[r2SCAN+rVV10] monoclinic NaICl4 (C2/c, monoclinic) (remark: elastically unstable): elastic modulus c11 = 32.4 GPa, elastic modulus c12 = 4.8 GPa, elastic modulus c13 = 4.9 GPa, elastic modulus c22 = 18.4 GPa, elastic modulus c23 = 1.3 GPa, elastic modulus c33 = 23.8 GPa
[r²SCAN] hexagonal Gd2OSeF2 (P6_3/m, hexagonal): largest local spin moment inside an integration sphere = 6.87 μ_B